Computed values

zinc-blende ZnO, (111) in-plane biaxial strain of +2% by DFT-r2SCAN => strain energy 7.372 meV atom⁻¹, avg. in-plane stress (+ = tension) 5.019 GPa
ordered Hf<sub>0.5</sub>Ti<sub>0.5</sub>Ge in Amm2, no. 38, +3% (001) biaxial strain, out-of-plane dimension fixed by DFT-PBE => calculated band-gap energy 0.0 eV